First-principles data

crystal	space group	system	theory	remark	result
BAl3P3As	Pm	-	mTASK	-	hole effective mass (harmonic mean over directions) 0.398 m0
Ba2Mg2P2O	I4/mmm	-	DFT-PBEsol	-	formation energy per atom -1.46 eV atom⁻¹
CaNi4O8 (calcium nickel oxide)	R-3m	-1% uniaxial strain parallel to [0001]	v2-sregTM	-	net spin moment 0.15 μ_B/atom
ordered RbAuSe0.5Te0.25S0.25	Imm2	-	r2SCANh+SOC	-	Rb2Au2SeTe–Rb2Au2SeS mixing energy (Amm2 endmembers as reference) 1.974 meV per atom
ZrSn3S3Se5	P3m1	on the lattice of TiSn3S3Se5	DFT-HSE06	-	computed band gap 1.04 eV
ordered HgS0.5Se0.25Te0.25	I-42m	-	vdW-DF-C09	-	formation energy per atom -0.25 eV atom⁻¹
SrLaPd6Au4	Immm	-	WC	-	computed band gap 0.00 eV
Zr2Ti2BiSb	I4mm	-	DFT-HSE06	-	formation energy per atom -0.58 eV atom⁻¹
KRhSe2 (potassium rhodium selenide)	R3m	-	DFT-PBEsol	-	computed lowest direct band-gap energy E_dir 0.894 eV
Ru2O3	R-3c	-	DFT-PBEsol	-	lowest optical phonon frequency at Γ (imaginary shown as negative) 94.75 cm⁻¹
Nb-W-Mo compound NbW4Mo	C2/m	at a pressure of 4 GPa	DFT-r2SCAN	-	longest Nb bond length in the first coordination shell 2.760 Å; relative volume change -1.349 %
CoSnO2 (cobalt tin oxide)	P6_3/mmc	-	HISS	-	V/N 12.0 Å3/atom
HfTiB4	P6/mmm	-	DFT-PBEsol	-	phonon-limited basal-plane resistivity at room temperature 5.067 uOhm cm; ρph(300 K) along c 7.636 uOhm cm; electron-phonon mass enhancement parameter λ 0.112; electronic mean free path at room temperature 42.17 nm
chalcopyrite CdSnSb2	-	-	DFT-r2SCAN	-	B0 43 GPa
Cu2ZrP2 (copper zirconium phosphide)	P-3m1	-	DFT (LDA)	-	formation energy per atom -0.74 eV atom⁻¹
ordered BaSe0.5Te0.5	P4/mmm	-	DFT-HSE06	-	computed lowest direct band-gap energy E_dir 2.520 eV
Pb3S2Se	I4/mmm	at a pressure of 2 GPa	DFT-HSE06	-	computed lowest direct band-gap energy E_dir 0.676 eV
Rh-Ir-Al compound RhIr2Al3	P4/mmm	-	vdW-DF-C09	-	V/N 13.5 Å3/atom
TiSn3S3Se5	P3m1	-	PET-MAD-S 1.6+D3(BJ) (machine-learned potential)	-	C44 9.53 GPa; Voigt-Reuss-Hill Poisson ratio ν_VRH 0.261
K4Pd2SO5	Cm	-	DFT-r2SCAN	doubtful	hole effective mass (harmonic mean over directions) 2.003 m0
GaB4P4Sb	I-4	-	HLE17	-	effective mass of electrons 0.36 m0
Bi2O2Se	I4/mmm	at a pressure of 5 GPa	DFT-PBEsol	-	relative volume change -4.986 %
Ba2Au2CoO2Se2	I4/mmm	-	DFT-PBEsol	without LO-TO splitting	highest Γ-point phonon frequency 387 cm⁻¹
CsCu2BiCl6 (cesium copper bismuth chloride)	R-3	-	DFT-HSE06	-	computed lowest direct band-gap energy E_dir 3.534 eV